Calculated properties

amorphous In-Ga-Zn oxide (In:Ga:Zn = 2:1:1), O atom (bonded to 1 In and 2 Ga; 2.86 Å from the defect) at an O vacancy holding one H (charge +1; as H on metal; the missing O was bonded to 1 Ga and 2 Zn; nearest metals Ga at 1.9 Å, Zn at 2.0 Å, Zn at 2.8 Å, Zn at 3.0 Å and Zn at 3.3 Å)
functional: r2SCAN
remark: not checked against measurements; a learned potential made the glass; without the cell's charged background, about 0.2 eV higher per unit of positive charge; with the core hole its sign may differ
O 1s XPS binding energy shift (initial-state approximation) referenced to the mean of all O sites in the defect-free film: 0.43 eV
O 1s binding energy shift in the initial-state approximation, relative to the same atom without the defect: 0.19 eV

low quartz (silica), C replacing Si (C_Si), charge +1, spin 1/2, about C1 symmetry, nucleus: Si with 4 O at 1.61 to 1.62 Å, 4.15 Å from the atom with the most spin
functional: r2SCAN on HSE06 geometries
remark: the isotropic part lacks core polarization
Fermi-contact hyperfine coupling a for silicon-29: -0.81 MHz
b(²⁹Si) (A∥ = a + 2b): -0.36 MHz

amorphous TiO2 with 4.1×10¹⁴ OH/cm², reaction O-H* + Hf(NMe2)4 → O-Hf(NMe2)3* + HNMe2 (Hf(NMe2)4 = tetrakis(dimethylamido)hafnium) at a full inhibitor layer of butylphosphonic acid (bound by BuPO3H2 + OH* → PC4H10O3* + H2O; 3.4 per nm²), less one molecule per cell,, 1.46 nm² cell
functional: r2SCAN+rVV10
remark: an unconfirmed saddle; one patch of a glass that a learned potential made; the reference layer relaxed to a lower form
transition-state H–N distance (reacting atoms): 1.59 angstrom
transition-state Hf–O distance (reacting atoms): 3.56 angstrom
transition-state O–H distance (reacting atoms): 1.10 angstrom
transition-state Hf–N distance (reacting atoms): 2.24 angstrom

m-hafnium oxide, Au replacing Hf (Au_Hf), charge 0, spin 1/2, about C1 symmetry, nucleus: Hf with 7 O at 2.07 to 2.16 Å, 2.07 Å from the atom with the most spin
functional: PBEsol on HSE06 geometries
remark: this charge is never the stable one; the isotropic part lacks core polarization
Hf-177 isotropic HFCC: -19.9 MHz
¹⁷⁷Hf anisotropic hyperfine parameter b (A∥ = a + 2b): 0.52 MHz

W in place of one Cu atom in the top plane of the Cu(100) surface
functional: BEEF-vdW on rescaled rev-vdW-DF2 geometries
remark: the same calculation in rev-vdW-DF2 missed its lab check on pure metals
substitutional formation energy E_form (W supplied by solid tungsten, Cu removed to solid copper): 3.42 eV
E_seg (vs. equivalent site 5.4 Å deep, negative when this site is preferred): 1.30 eV

H abstraction from CH3OH* to give CH3O* and H* on Mo(110) bearing 1.7 PhEt per nm², 1.75 nm² cell, PhEt: ethylbenzene
functional: rev-vdW-DF2
remark: this method missed its lab check on clean surfaces' barriers; the search may have missed a lower arrangement of the layer; any barrier to entering the layer is left out
transition-state energy relative to the gas-phase reactant: -0.47 eV

Magnéli phase V5O9
functional: optB88-vdW//rev-vdW-DF2
remark: open d shells are described poorly without a U; only collinear orders in a small cell were searched
total magnetization per formula unit: 7 μ_B
largest atom-resolved magnetic moment: 1.49 μ_B

beta-silicon nitride, As replacing Si (As_Si), charge -1, As relaxed off the site, like an interstitial beside a vacancy, no free-carrier scattering, 1e20 defects/cm³
functional: PBEsol (partly with r2SCAN force constants) + T-matrix and Boltzmann transport
remark: the same calculation in r2SCAN missed its lab check on dopants that give free carriers; the defect's scattering is probably a little low; may not be converged in the phonon mesh; this method makes the pure crystal's conductivity far too high
lattice thermal conductivity perpendicular to the c axis at 300 K: 53.5 W/(m K)
lattice contribution to the thermal conductivity in the c direction at 300 K: 96.3 W/(m K)

low-density amorphous InGaZnO4 (5.24 g/cm³), Ga atom (neighbours O at 1.84, 1.88 and 1.88 Å; H at 1.63 Å; nearest metal In at 3.01 Å; 1.62 Å from the defect) at an O vacancy holding two H (charge +2; as one H on metal and a hydroxyl; the missing O was bonded to 1 In, 1 Ga and 1 Zn; nearest metals Ga at 1.6 Å, Zn at 2.0 Å, Zn at 3.0 Å, In at 3.0 Å and In at 3.6 Å)
functional: HSE06 on r2SCAN geometries
remark: such values missed their lab check; a learned potential made the glass
nuclear quadrupole coupling constant C_Q of ⁷¹Ga: 9.8 MHz
electric field gradient asymmetry parameter: 0.85

cleavage of free SiHClBr⁺ into SiHCl and Br with the charge retained on the Br fragment
functional: ωB97M-V//ωB97X-D3(BJ)
remark: not checked against measurements
0 K dissociation energy: 6.57 eV

the gas-phase reaction WCp2H2 + H2O → WCp2H(OH) + H2
functional: transition-state theory on r2SCAN-D4//PBE0-D3(BJ)
remark: not checked against measurements; the barrier from the reactants' complex may be much higher
log10 of the pseudo-first-order rate constant in s⁻¹ at 100 Pa of co-reactant and 200 °C: -17.9
log10 of the pseudo-first-order rate constant in s⁻¹ at 100 Pa of co-reactant and 300 °C: -14.3
log10 of the pseudo-first-order rate constant in s⁻¹ at 100 Pa of co-reactant and 400 °C: -11.8

boron arsenide (BAs) in F-43m, #216, glide on (111) with slip vector 1/2[1-10], in the glide set
functional: r2SCAN
Burgers vector magnitude of the slip: 3.383 angstrom

diamond cubic silicon, O interstitial defect neighboring a H interstitial defect (O_i–H_i), charge 0, spin 1/2, about Cs symmetry, nucleus: Si with 1 O at 1.65 Å and 3 Si at 2.33 to 2.35 Å, 4.47 Å from the atom with the most spin
functional: HSE06
remark: this charge is never the stable one; probably depends on the cell's size; the isotropic part lacks core polarization
Fermi-contact hyperfine coupling a for silicon-29: -17.6 MHz
b(²⁹Si) (A∥ = a + 2b): -0.69 MHz

(30-32) twin interface in WC-type MoP
functional: LDA + Landauer transport
remark: the same calculation in r2SCAN missed its lab check on pure metals' clean boundaries; its magnetic state is unsure
spin-up resistance-area product: 4.92 fΩ m²
specific resistance of the spin-down channel: 4.92 fΩ m²

gaseous c-C6H12, name: cyclohexane
functional: r2SCAN-D4//ωB97X-D3(BJ)
IE_ad: 9.24 eV

dangling bond on an N atom bonded to three Ga, near SiO2/polar-GaN interfaces, 0.8 Å into the GaN from interface 2, the N face, (000-1), of GaN against SiO2, total charge 0, reaction: N• + H2 → N-H + H
functional: RPBE
remark: one path at one site in one model; the reactants have a lower arrangement; not checked against measurements
reaction energy: -0.55 eV

Si vacancy with added 2 H near the interface of SiO2 on 4H-SiC(11-20), 2.3 Å into the 4H-SiC from interface 1
functional: r2SCAN
remark: one site in one model; this method missed its lab check
C–H bond length in charge state -1: 1.091 angstrom
ν̃_harm(C-H), charge state -1: 3071 cm-1
anharmonic C–H stretch-mode frequency at charge state -1: 2940 cm-1
harmonic C-D stretch wavenumber at charge state -1: 2254 cm-1
anharmonic fundamental C–²H stretch wavenumber, charge state -1: 2184 cm-1

Ir(111)-(2×2) with 0.25 ML of O in fcc sites, surface Ir atom (bonded to 9 Ir, and to 2 C of the adsorbate; 1.0 Å below the adsorbate-free surface's top heavy atom) beside intact adsorbed hexafluorobutadiene, coverage 0.98 per nm²
functional: r2SCAN on r2SCAN+rVV10 geometries
remark: at best metastable, as a reacted form is lower; a bond of the surface opens
ground-state Bader charge of Ir: 0.07 e
Q_Bader of Ir (final state, incl. core-hole charge): -0.09 e

Ruddlesden–Popper (RP) compound Ba2TiO4, stress-free, space group Cmcm, the ideal Ruddlesden-Popper cell's axes a ≤ b
functional: PBEsol
remark: not checked against measurements; functionals give different space groups
mean metal–anion–metal bridging angle between octahedra: 177.3 deg
largest cell-angle deviation Δθ_max from 90°: 0.1 deg

reaction 6 Al(CH3CH(CH2)CH3)3(g) + Ru(chd)(CO)3(g) → RuAl6(s) + C6H6(g) + 9 CH3CH(CH3)CH3(g) + 9 CH3C(CH2)CH3(g) + 3 CO(g) + H2(g), chd: 1,3-cyclohexadiene
functional: ωB97M(2) with measured sublimation enthalpies and rev-vdW-DF2's formation energy of the solid
remark: the same calculation in ωB97M-V missed its lab check
298 K reaction enthalpy: 0.49 eV

monoclinic ZrO2, space group P21/c, doped with gadolinium (12.5% of cation sites) and containing 3.12% compensating oxygen vacancies, stress-free, one quasi-random Zr28Gd4O62 cell
functional: LDA
remark: not checked against measurements; a more distorted form of the stress-free polar phase is lower
E − E_Pca2_1: -27.0 meV per formula unit

scandium trialuminide (Al3Sc) in Pm-3m, #221, Mo replacing Al (Mo_Al)
functional: r2SCAN + defect scattering theory
remark: not checked against measurements
dilute-limit defect resistivity per at.%: 28.2 μΩ cm per at.%

amorphous 5:1:6 indium-gallium-zinc oxide, Zn atom (bonded to 4 O; to 5 O without the defect; 2.57 Å from the defect) at an O vacancy (charge +2; the missing O was bonded to 2 In and 2 Zn; nearest metals Zn at 1.9 Å, In at 2.2 Å, In at 2.3 Å, Zn at 2.6 Å and Ga at 3.2 Å)
functional: r2SCAN
remark: not checked against measurements; a learned potential made the glass; without the cell's charged background, about 0.2 eV higher per unit of positive charge; with the core hole its sign may differ
Zn 1s XPS binding energy shift (initial-state approximation) referenced to the mean of all Zn sites in the defect-free film: 0.46 eV
Zn 1s binding energy shift in the initial-state approximation, relative to the same atom without the defect: 0.34 eV

orthorhombic lead zirconate, Na replacing Zr (Na_Zr)
functional: r2SCAN
remark: this charge state isn't settled
Bader charge of the Na atom in charge state -1: 0.87 e
Bader charge of the Na atom in charge state -3: 0.86 e

Ru adatom on a free-standing 1T-PtSe2 monolayer with a nearest-neighbour Se divacancy across the layer, one vacancy in the top and one in the bottom face, where it lands, in a periodic sheet of 46 atoms
functional: r2SCAN+rVV10
ε_HOMO relative to E_vac on the atom's side: -5.12 eV
lowest unoccupied eigenvalue aligned to the electrostatic vacuum potential on the atom's side: -4.68 eV

free pair of neutral neon and rubidium atoms, lowest electronic state found, spin-unrestricted
functional: scalar-relativistic r2SCAN
⟨S²⟩ value at R = 1.8 Å: 0.75
⟨S²⟩ value at R = 2 Å: 0.75
⟨S²⟩ value at R = 2.2 Å: 0.75
⟨S²⟩ value at R = 2.4 Å: 0.75
⟨S²⟩ value at R = 2.6 Å: 0.75
⟨S²⟩ value at R = 2.8 Å: 0.75

reaction of SiH(SiH3)2-SiH3 with H2O2/HF in water (Si-Si bond oxidation, silicon cluster model), 3 further explicit waters, etchant at 1 mol/L, its parts already together, multistep oxidation
functional: r2SCAN-D4/SMD//B3LYP-D4
remark: this method missed its lab check
Gibbs free energy of activation ΔG‡ at 25 °C for the greatest climb from the reactants or any previously reached minimum: 93.9 kJ/mol
base-10 logarithm of the per-bond Eyring rate in s⁻¹ at 25 °C and a pre-associated etchant concentration of 1 mol L⁻¹: -3.7

an isolated pair of neutral Zr and Nb atoms, lowest electronic state found, spin-unrestricted
functional: scalar-relativistic CCSD(T)
remark: unlike r2SCAN's
excess of α over β electrons at an interatomic distance of 1.8 Å: 3

3C-silicon carbide in F-43m, #216, Si monovacancy neighboring O replacing C (V_Si–O_C), 3C polytype, charge -1, spin 1/2, about Cs symmetry, nucleus: Si with 4 C at 1.88 to 1.89 Å, 4.63 Å from the atom with the most spin, mean of 2 alike
functional: r2SCAN on HSE06 geometries
Voronoi spin population of the atom: 0.005 electrons

B3 (zinc blende) Al0.67Sc0.33N substitutionally doped with 2.08 cation% Ca and 2.08 anion% O, stress-free, one quasi-random Al31Sc16CaN47O cell
functional: r2SCAN+rVV10
remark: the same calculation in HSE06 missed its lab check
computed E_gap (counting any defect levels): 2.87 eV

SiMe3Cl adsorbed on bare bixbyite Y2O3(111), coverage 0.52 per nm², reacted: split into SiC3H9 (on O and Y) and Cl (on Y), 1 Si-Cl bond opened
functional: rev-vdW-DF2//r2SCAN+rVV10
remark: not checked against measurements; other products may be lower
reaction energy for chemisorption from the gas, with reaction at the surface (negative = exothermic): -3.35 eV

fluorite-type Sn2Pt
functional: r2SCAN + Boltzmann transport with electron-phonon scattering
remark: this method missed its lab check on Hall coefficients for a constant mean free path
ordinary low-field Hall coefficient RH at 295 K (negative for electrons): 2.47 ×10⁻¹⁰ m³/C
Hall mobility limited by electron-phonon scattering at T = 295 K: 21 cm2/V·s